Simulation summary

Mg6Cu16Si7 (space group Fm-3m), (331) surface by DFT-PBEsol => surface energy 1.4 J/m2
trigonal La3Al5SiO14 (space group #143) by an estimate of Ce³⁺'s light (r2SCAN+U ΔSCF and a learned potential's force constants) => estimated Stokes shift of Ce³⁺ 0.44 eV, estimated width of each of Ce³⁺'s two emission bands at 300 K 271 meV
orthorhombic PbIn16Se7S16 (space group #35) by HSEsol => volume 30 Å³/atom
trigonal ordered Ge0.5Si0.5 (space group #164) by HSE06 with spin-orbit coupling => calculated band gap 0.7 eV [measured: Ge0.5Si0.5 (alloy, amorphous): optical gap = 1.45 eV (film, hydrogenated a-Si,Ge:H, about 50 at.% Ge, glow discharge, Tauc plot)]
orthorhombic MgAl2Te4 (space group #39) by r2SCAN+rVV10 => shear modulus 17 GPa, Young's modulus 44 GPa
Ni3Al2Ge (space group P4/mmm), (001) surface by DFT-r2SCAN (remark: on (001), O next to Ge, H to Ge and Ni) => barrier to splitting gaseous H2O in r2SCAN 0.77 eV, barrier to splitting adsorbed H2O in r2SCAN 0.91 eV, transition-state energy for splitting H2O in r2SCAN 0.77 eV
triclinic CaLaTaO4F2 (space group #2) by DFT-r2SCAN => formation energy -3.7 eV/atom
rhombohedral Si2Se3 (space group #148) by optB86b-vdW => formation energy -0.3 eV/atom
PbNbF7 (space group Pa-3) by DFT-r2SCAN => density 6.35 g/cm³, energy above competing phases -68 meV/atom, cohesive energy 4.83 eV/atom
triclinic BaGd12Cu3O23F (space group #1), (01-1) surface plane by DFT-r2SCAN (remark: may be polar) => surface energy 0.8 J/m2
monoclinic CuMg2W4SbO16 (space group #13) by HSEsol => volume 12 Å³/atom
tetragonal HfTe4 (space group #124), elements: metals by r2SCAN+rVV10 => energy of the cheapest swap of two unlike atoms 3.65 eV
monoclinic Ag8BeV7F48 (space group #12) by DFT-r2SCAN => density 3.93 g/cm³, energy above competing phases 39 meV/atom, cohesive energy 4.05 eV/atom, states at Fermi level 0.16 per eV per atom
trigonal SbTe3 (space group #164), (10-12) surface plane by r2SCAN+rVV10 => surface energy 0.3 J/m2
orthorhombic Ni3O4 (space group #65) by DFT-r2SCAN => magnetic moment 0.0 μB/atom
monoclinic Cs3GeTe3 (space group #15) by r2SCAN+rVV10 => formation energy -1.0 eV/atom
hexagonal beryllium oxide (space group #186) by DFT-HSE06 => calculated least direct gap 9.50 eV [measured: BeO (wurtzite, P63mc): band gap = 10.5 eV (approximate value)]
monoclinic Lu12BeZr10O38(SO4) (space group #8) by DFT-r2SCAN => magnetic moment 0.0 μB/atom
rhombohedral MgGa2Te4 (space group #166) by HSE06+D3 => calculated least direct gap 0.80 eV, calculated band gap with spin-orbit coupling 0.50 eV, density 5.50 g/cm³, energy above competing phases 24 meV/atom
trigonal antimony triselenide (space group #165) by r2SCAN+D4 => formation energy -0.3 eV/atom [measured: Sb2Se3 (Pnma): formation enthalpy = -0.2668 eV/atom (298.15 K, weighted average of two determinations, calorimetry)]
monoclinic Hg3TeS2 (space group #9) by DFT-HSE06 (remark: without spin-orbit coupling) => calculated band gap 0.1 eV
orthorhombic Li2CdSiS4 (space group #31), P_S center by the study of a defect (r2SCAN+rVV10, against HSE06's band edges) => defect's formation energy in mid-gap, under the growth that favours it 1.46 eV
Sc4Co7Ge6 (space group Im-3m) by DFT-r2SCAN => shear modulus 102 GPa, Young's modulus 246 GPa
trigonal PbCdTeO6 (space group #149) by r2SCANh => volume 13 Å³/atom
monoclinic Cd4(SH)S3Cl (space group #11) by HSE06+D3 => calculated band gap 2.6 eV
tetragonal La11Se (space group #129) by r2SCAN+rVV10 => formation energy -0.3 eV/atom
Na2O (space group Fm-3m), (331) surface by DFT-r2SCAN => surface energy 0.6 J/m2
tetragonal SmCu2Si2 (space group #139) by DFT-r2SCAN => formation energy -0.6 eV/atom
AgZn3GaS5 (space group P1) by DFT-HSE06 => calculated band gap 2.9 eV
pyrite-type NiAs2 (space group Pa-3), (210) surface, no spin by DFT (LDA) => work function 5.1 eV
monoclinic Co4P3S (space group #6) by r2SCAN+rVV10 => volume 12 Å³/atom
HgHfO3 (space group R-3c) by DFT-HSE06 => formation energy -2.2 eV/atom